DFT results

We ran r2SCAN shifted to the HSE06 gap on K3S8Sc3Zr [R-3m] and found that its refractive index for 589 nm light polarised normal to the c axis is 2.59 and its refractive index along the c axis at 589 nm is 2.29.
When Cs3Ca2H7 [Cmmm] is calculated with r2SCAN+rVV10 shifted to the HSE06 gap, the RI at 589 nm (along a) is 1.81, the refractive index along the b axis at 589 nm is 1.80 and the refractive index along the c axis at 589 nm is 1.81.
When EuPaO4 [R-3m] is calculated with r2SCAN shifted to the HSE06 gap, the refractive index for 589 nm light polarised normal to the c axis is 2.07 and the refractive index along the c axis at 589 nm is 2.14.
We ran r2SCAN+rVV10 shifted to the HSE06 gap on C10H6O6 [C2/c] and found that its RI at 589 nm (38° from the c axis) is 1.58, its refractive index along the b axis at 589 nm is 1.91 and its index of refraction at 589 nm along a principal axis tilted 31° from a is 2.21.
When BaLi2Se2 [I4/mmm] is calculated with r2SCAN shifted to the HSE06 gap, the refractive index for 589 nm light polarised normal to the c axis is 2.35 and the refractive index along the c axis at 589 nm is 2.37.
When CaMg2P2 [P-3m1] is calculated with r2SCAN shifted to the HSE06 gap, the refractive index for 589 nm light polarised normal to the c axis is 2.84 and the refractive index along the c axis at 589 nm is 2.91.
As measured, Gd2Ge2O7 (phase not stated) has a refractive index of 1.922. When Gd2Ge2O7 [P41212] is calculated with r2SCAN shifted to the HSE06 gap, the refractive index for 589 nm light polarised normal to the c axis is 1.88 and the refractive index along the c axis at 589 nm is 1.86.
We ran r2SCAN+rVV10 shifted to the HSE06 gap on ordered Rb1.5K1.5Bi [P3m1] and found that its refractive index for 589 nm light polarised normal to the c axis is 2.34 and its refractive index along the c axis at 589 nm is 2.53.
When AtCs2NiO6 [C2/m] is calculated with r2SCAN+U shifted to the HSE06 gap, the index of refraction at 589 nm along a principal axis tilted 13° from a is 1.85, the refractive index along the b axis at 589 nm is 1.88 and the RI at 589 nm (11° from the c axis) is 2.21.
When Cl5Tl3Zn [I4/mcm] is calculated with r2SCAN+rVV10 shifted to the HSE06 gap, the refractive index for 589 nm light polarised normal to the c axis is 2.13 and the refractive index along the c axis at 589 nm is 2.09.
When alpha1-Cr2O7P2 is calculated with r2SCAN+U shifted to the HSE06 gap, the RI at 589 nm (44° from the c axis) is 1.66, the index of refraction at 589 nm along a principal axis tilted 38° from a is 1.69 and the refractive index along the b axis at 589 nm is 1.72.
We ran r2SCAN+U shifted to the HSE06 gap on Fe2O8PaV [I-4m2] and found that its refractive index for 589 nm light polarised normal to the c axis is 2.92 and its refractive index along the c axis at 589 nm is 2.73.
When C5H3ClCuNS [P21/c] is calculated with r2SCAN+rVV10 shifted to the HSE06 gap, the RI at 589 nm (5° from the c axis) is 2.01, the refractive index along the b axis at 589 nm is 2.54 and the n(589 nm) nearly ⊥ bc is 2.80.
When Br8Ca3Mn [R-3m] is calculated with r2SCAN+U+rVV10 shifted to the HSE06 gap, the refractive index for 589 nm light polarised normal to the c axis is 1.85 and the refractive index along the c axis at 589 nm is 1.82.
We ran r2SCAN+U shifted to the HSE06 gap on CdZnCo2F8 [Cmmm] and found that its RI at 589 nm (along a) is 1.55, its refractive index along the b axis at 589 nm is 1.54 and its refractive index along the c axis at 589 nm is 1.57.
We ran r2SCAN+rVV10 shifted to the HSE06 gap on Cu3(SeO3)2F2 [C2/m] and found that its RI at 589 nm (44° from the c axis) is 1.83, its index of refraction at 589 nm along a principal axis tilted 25° from a is 2.08 and its refractive index along the b axis at 589 nm is 2.11.